Simulation summary

## Ag$_{6}$Sn$_{5}$ [No. 12], $\mathrm{V_{Ag}}^{0}$ defect (12-fold site), 33-site supercell
GGA-PBEsol results
density of states within about 0.4 eV of the Fermi level: 0.361 states/eV per atom

## HfMoCN [No. 157], $\mathrm{Bi_{Mo}}$ defect (3-fold site), 1/9 substitution
HSE results
density of states within about 0.4 eV of the Fermi level: 0.224 states/eV per atom

## YbCuSb [No. 194], $\mathrm{V_{Cu}}^{0}$ defect, 24-site supercell
HSE12s results
remark: doubtful
density of states within about 0.4 eV of the Fermi level: 0.158 states/eV per atom

## ZrIrPt2 [P4/mmm], neutral N interstitial, 32-atom cell
HSE results
density of states within about 0.4 eV of the Fermi level: 0.390 states/eV per atom

## HfTaVC$_{2}$ [No. 160]
r2SCAN+SOC results
density of states within about 0.4 eV of the Fermi level: 0.429 states/eV per atom

## Nb$_{2}$CoRuAl [No. 15]
GGA-PBEsol results
density of states within about 0.4 eV of the Fermi level: 0.898 states/eV per atom
highest zone-centre vibration of the computed cell: 414.6 cm⁻¹
energy of mixing from Nb2Co2Al and Nb2Ru2Al in the Immm structure: -2.806 meV/atom

## Ba3LaFe2O9 [P-3m1], neutral Ba vacancy (9-fold site), 30-atom cell
r²SCAN results
density of states within about 0.4 eV of the Fermi level: 0.161 states/eV per atom
spin polarisation near the Fermi level: -13.12 %
net spin moment of the cell: 12.03 μB
largest spin moment on one atom: 2.528 μB

## Ti$_{3}$ZnAl$_{2}$ [No. 123], $\mathrm{Si_{Al}}$ defect, 1/18 substitution
GGA-PBEsol results
density of states within about 0.4 eV of the Fermi level: 0.901 states/eV per atom

## CaPtN [No. 131], $\mathrm{N_{i}}^{0}$ defect, 24-site supercell
HSE results
density of states within about 0.4 eV of the Fermi level: 0.260 states/eV per atom

## Mg2Sc3Pt3 [P63/mcm], Ir substituting for Pt, 1 in 12
GGA-PBEsol results
density of states within about 0.4 eV of the Fermi level: 0.689 states/eV per atom

## BaIrIn$_{4}$ [No. 51], $\mathrm{Ga_{In}}$ defect (next to 2 Ir), 1/16 substitution
r2SCAN+SOC results
density of states within about 0.4 eV of the Fermi level: 0.344 states/eV per atom

## Ba4Au3 [P-1], La substituting for Ba (5-fold site), 1 in 20
BEEF-vdW results
density of states within about 0.4 eV of the Fermi level: 0.786 states/eV per atom

## Y4SnN2S [P-6m2]
HSE results
density of states within about 0.4 eV of the Fermi level: 0.283 states/eV per atom

## Sr$_{2}$Ag$_{4}$SnGe$_{3}$ [No. 115], $\mathrm{V_{Ge}}^{0}$ defect (5-fold site), 30-site supercell
rev-vdW-DF2 results
density of states within about 0.4 eV of the Fermi level: 0.439 states/eV per atom

## Ir3RhAl6 [P3m1], neutral Rh-on-Al antisite (site 5 of 6), 30-atom cell
r²SCAN results
density of states within about 0.4 eV of the Fermi level: 0.462 states/eV per atom

## Sn$_{6}$Sb$_{2}$TeSe$_{3}$ [No. 2], $\mathrm{S_{Se}}$ defect (site 2 of 2), 1/9 substitution
r2SCAN+rVV10+SOC results
remark: doubtful: the cells may differ in a second way, such as a distortion that only some of them made, so their differences needn't come from the stated change
density of states within about 0.4 eV of the Fermi level: 0.372 states/eV per atom

## 6R-tantalum(IV) selenide, $\mathrm{Cu_{Ta}}$ defect (site 1 of 2), 1/8 substitution
r2SCAN+D3(BJ) results
remark: doubtful: the cells may differ in a second way, such as a distortion that only some of them made, so their differences needn't come from the stated change
density of states within about 0.4 eV of the Fermi level: 0.506 states/eV per atom

## Zr$_{2}$PdNiCu$_{2}$Ga$_{2}$ [No. 115], $\mathrm{Al_{Ga}}$ defect, 1/8 substitution
BEEF-vdW results
density of states within about 0.4 eV of the Fermi level: 0.423 states/eV per atom

## Mg$_{2}$Pt$_{3}$Si [No. 166]
optB88-vdW results
remark: doubtful: the average over energy may be far from the value at the Fermi level itself, and can even change the other way
density of states within about 0.4 eV of the Fermi level: 0.259 states/eV per atom

## L21 NbRu$_{2}$Al, $\mathrm{Ag_{Al}}$ defect, 1/8 substitution
SCAN results
density of states within about 0.4 eV of the Fermi level: 0.363 states/eV per atom

## NbRh [No. 123], $\mathrm{Pd_{Rh}}$ defect, doped with 6.25% palladium
GGA-PBEsol results
density of states within about 0.4 eV of the Fermi level: 0.825 states/eV per atom

## D019 Ti3Sn [P63/mmc], Au substituting for Sn, 1 in 6
r²SCAN results
density of states within about 0.4 eV of the Fermi level: 1.088 states/eV per atom

## La$_{3}$Pt$_{2}$ [No. 148], $\mathrm{V_{La}}^{0}$ defect (5-fold site), 30-site supercell
r2SCAN+SOC results
remark: doubtful: a label or description may not fit the structure that was computed
density of states within about 0.4 eV of the Fermi level: 0.847 states/eV per atom

## ZrPt$_{2}$Si$_{2}$ [No. 69]
LDA results
remark: doubtful: the cells may differ in a second way, such as a distortion that only some of them made, so their differences needn't come from the stated change
density of states within about 0.4 eV of the Fermi level: 0.533 states/eV per atom

## W3Si5C8 [Cm]
GGA-PBEsol results
density of states within about 0.4 eV of the Fermi level: 0.237 states/eV per atom

## Sc$_{3}$Te [No. 63]
AM05 results
density of states within about 0.4 eV of the Fermi level: 1.135 states/eV per atom

## FeRh$_{4}$AuGa$_{2}$ [No. 123]
GGA-PBEsol results
density of states within about 0.4 eV of the Fermi level: 0.782 states/eV per atom
spin polarisation near the Fermi level: 4.57 %
largest spin moment on one atom: 3.110 μB

## Zr2Pd3Te10 [P-1], neutral Te vacancy (site 5 of 5), 30-atom cell
rVV10 results
remark: doubtful: the average over energy may be far from the value at the Fermi level itself, and can even change the other way
density of states within about 0.4 eV of the Fermi level: 0.476 states/eV per atom

## ordered Ge$_{0.375}$Sn$_{0.625}$ [No. 42]
LAK results
density of states within about 0.4 eV of the Fermi level: 0.051 states/eV per atom

## Ru$_{4}$Al$_{3}$B$_{2}$ [No. 123], $\mathrm{V_{Al}}^{0}$ defect (next to 8 Ru), 36-site supercell
LDA results
density of states within about 0.4 eV of the Fermi level: 0.438 states/eV per atom

## CoNa2Se2 [#72], neutral Co antisite on the Na site, 30-atom cell
GGA-PBEsol results
remark: not the ground state
density of states within about 0.4 eV of the Fermi level: 0.740 states/eV per atom
spin polarisation near the Fermi level: -40.54 %
net spin moment of the cell: 15.61 μB
largest spin moment on one atom: 2.081 μB

## YPd$_{2}$Sb [No. 194], $\mathrm{B_{i}}^{0}$ defect, 32-site supercell
EV93 results
density of states within about 0.4 eV of the Fermi level: 0.510 states/eV per atom